With PBEsol ΔSCF on r²SCAN+rVV10 geometries, we obtain for a surface Al atom (bonded to F and 3 O; 1.6 Å below the adsorbate-free surface's top heavy atom) beside intact adsorbed H2O on amorphous Al2O3 with 7.2 F atoms/nm² (surface coverage 0.90 nm⁻²) (remark: its lab check passed, but had no case like this; one small patch, and a learned potential made the glass; the surface is metastable, as it has a lower form; a bond of the surface opens) a ΔBE(Al 2p3/2) vs. the substrate peak of -0.10 eV.